{"compound": "TiV3O8 (titanium vanadium oxide)", "space_group": "Cc, no. 9", "method": "r2SCAN+U", "gap slope with pressure [meV/GPa]": -30.7, "calculated gap slope with log volume [eV]": 5.16, "calculated least direct gap slope with log volume [eV]": 3.41, "log moment slope with log volume": 0.34, "hydrostatic bulk modulus [GPa]": 168}
{"compound": "ZrS3 (zirconium sulfide)", "space_group": "Cmcm, no. 63", "method": "r2SCAN+rVV10", "gap slope with pressure [meV/GPa]": -70.8, "calculated gap slope with log volume [eV]": 2.48, "calculated least direct gap slope with log volume [eV]": 2.44, "hydrostatic bulk modulus [GPa]": 35.0}
{"compound": "Cs2Mn(SeO4)2·6H2O Tutton's salt", "method": "r2SCAN+U", "gap slope with pressure [meV/GPa]": -98.3, "calculated gap slope with log volume [eV]": 2.25, "calculated least direct gap slope with log volume [eV]": 2.10, "log moment slope with log volume": 0.00, "hydrostatic bulk modulus [GPa]": 22.9}
{"compound": "SnNb(PO4)2", "space_group": "C2/m, no. 12", "method": "r2SCAN", "gap slope with pressure [meV/GPa]": -29.8, "calculated gap slope with log volume [eV]": 1.74, "calculated least direct gap slope with log volume [eV]": 1.30, "log moment slope with log volume": 0.10, "hydrostatic bulk modulus [GPa]": 58.5}
{"compound": "SrCaAl2Si2N6", "space_group": "P1, no. 1", "method": "r2SCAN", "gap slope with pressure [meV/GPa]": 2.0, "calculated gap slope with log volume [eV]": -0.35, "calculated least direct gap slope with log volume [eV]": -0.35, "hydrostatic bulk modulus [GPa]": 175}
{"compound": "La2ZnPdO6 (lanthanum zinc palladium oxide)", "space_group": "R-3, no. 148", "method": "r2SCAN", "gap slope with pressure [meV/GPa]": 16.3, "calculated gap slope with log volume [eV]": -2.74, "calculated least direct gap slope with log volume [eV]": -2.74, "hydrostatic bulk modulus [GPa]": 168}
{"compound": "CuP2O6", "space_group": "C2/c, no. 15", "method": "r2SCAN", "gap slope with pressure [meV/GPa]": 23.9, "calculated gap slope with log volume [eV]": -0.77, "calculated least direct gap slope with log volume [eV]": -0.98, "log moment slope with log volume": -0.02, "hydrostatic bulk modulus [GPa]": 32.2}
{"compound": "K7SrY2B15O30", "space_group": "R32, no. 155", "method": "r2SCAN", "gap slope with pressure [meV/GPa]": 64.7, "calculated gap slope with log volume [eV]": -2.99, "calculated least direct gap slope with log volume [eV]": -2.40, "hydrostatic bulk modulus [GPa]": 46.2}
{"compound": "Pr3OsI3", "space_group": "P21/m", "method": "r2SCAN+rVV10", "remark": "4f levels left out", "gap slope with pressure [meV/GPa]": -94.7, "calculated gap slope with log volume [eV]": 2.57, "calculated least direct gap slope with log volume [eV]": 0.33, "hydrostatic bulk modulus [GPa]": 27.1}
{"compound": "Pb2V5O12 (lead vanadium oxide)", "space_group": "P2/c, no. 13", "method": "r2SCAN+U", "gap slope with pressure [meV/GPa]": -26.8, "calculated gap slope with log volume [eV]": 1.12, "calculated least direct gap slope with log volume [eV]": 1.19, "log moment slope with log volume": 0.10, "hydrostatic bulk modulus [GPa]": 41.8}
{"compound": "C5H14Cl4N3Sb", "space_group": "P-1, no. 2", "method": "r2SCAN+rVV10", "gap slope with pressure [meV/GPa]": -111, "calculated gap slope with log volume [eV]": 1.32, "calculated least direct gap slope with log volume [eV]": 1.01, "hydrostatic bulk modulus [GPa]": 11.9}
{"compound": "PtP2O6F2", "space_group": "P-3, no. 147", "method": "r2SCAN+rVV10", "gap slope with pressure [meV/GPa]": 19.9, "calculated gap slope with log volume [eV]": -0.62, "calculated least direct gap slope with log volume [eV]": -0.67, "hydrostatic bulk modulus [GPa]": 31.0}
{"compound": "Ag3TaTe4", "space_group": "P-43m", "method": "r2SCAN+rVV10", "gap slope with pressure [meV/GPa]": -32.6, "calculated gap slope with log volume [eV]": 0.72, "calculated least direct gap slope with log volume [eV]": 0.53, "hydrostatic bulk modulus [GPa]": 22.2}
{"compound": "Ca2Ti7O16", "space_group": "R-3", "method": "r2SCAN", "gap slope with pressure [meV/GPa]": 12.4, "calculated gap slope with log volume [eV]": -2.59, "calculated least direct gap slope with log volume [eV]": -2.58, "hydrostatic bulk modulus [GPa]": 209}
{"compound": "KSb2F7", "space_group": "P2_1/c, no. 14", "method": "r2SCAN+rVV10", "gap slope with pressure [meV/GPa]": -6.3, "calculated gap slope with log volume [eV]": 0.17, "hydrostatic bulk modulus [GPa]": 26.2}
{"compound": "Cd2Sn2As3P", "space_group": "C2, no. 5", "method": "r2SCAN+rVV10", "gap slope with pressure [meV/GPa]": 72.4, "calculated gap slope with log volume [eV]": -4.35, "calculated least direct gap slope with log volume [eV]": -4.35, "hydrostatic bulk modulus [GPa]": 60.0}
{"compound": "MgFeP2O7", "space_group": "P-1", "method": "r2SCAN+U", "gap slope with pressure [meV/GPa]": 20.4, "calculated gap slope with log volume [eV]": -0.98, "calculated least direct gap slope with log volume [eV]": -1.01, "log moment slope with log volume": 0.01, "hydrostatic bulk modulus [GPa]": 48.0}
{"compound": "Ni2CoTeO6", "space_group": "R3, no. 146", "method": "r2SCAN+U", "gap slope with pressure [meV/GPa]": 15.4, "calculated gap slope with log volume [eV]": -2.70, "calculated least direct gap slope with log volume [eV]": -2.54, "log moment slope with log volume": 0.04, "hydrostatic bulk modulus [GPa]": 176}
{"compound": "C6H16Cl4N2Pb", "space_group": "P2_1/c, no. 14", "method": "r2SCAN+rVV10", "gap slope with pressure [meV/GPa]": -51.2, "calculated gap slope with log volume [eV]": 0.85, "calculated least direct gap slope with log volume [eV]": 0.85, "hydrostatic bulk modulus [GPa]": 16.6}
{"compound": "Ga4SnSe7", "space_group": "Pc", "method": "r2SCAN+rVV10", "gap slope with pressure [meV/GPa]": 79.4, "calculated gap slope with log volume [eV]": -2.56, "calculated least direct gap slope with log volume [eV]": -2.42, "hydrostatic bulk modulus [GPa]": 32.3}
{"compound": "Ag2CuAsS4", "space_group": "I-4, no. 82", "method": "r2SCAN", "gap slope with pressure [meV/GPa]": 37.5, "calculated gap slope with log volume [eV]": -2.44, "calculated least direct gap slope with log volume [eV]": -2.38, "hydrostatic bulk modulus [GPa]": 65.1}
{"compound": "CsLa(CO3)2", "space_group": "C2/c, no. 15", "method": "r2SCAN", "gap slope with pressure [meV/GPa]": 70.7, "calculated gap slope with log volume [eV]": -3.26, "calculated least direct gap slope with log volume [eV]": -3.26, "hydrostatic bulk modulus [GPa]": 46.2}
{"compound": "C12H11IO4", "space_group": "P-1, no. 2", "method": "r2SCAN+rVV10", "gap slope with pressure [meV/GPa]": -146, "calculated gap slope with log volume [eV]": 1.57, "calculated least direct gap slope with log volume [eV]": 1.11, "hydrostatic bulk modulus [GPa]": 10.8}
{"compound": "BaAg4Se3 (barium silver selenide)", "space_group": "Cmcm, no. 63", "method": "r2SCAN", "gap slope with pressure [meV/GPa]": 4.5, "calculated gap slope with log volume [eV]": -0.21, "calculated least direct gap slope with log volume [eV]": -0.21, "hydrostatic bulk modulus [GPa]": 46.6}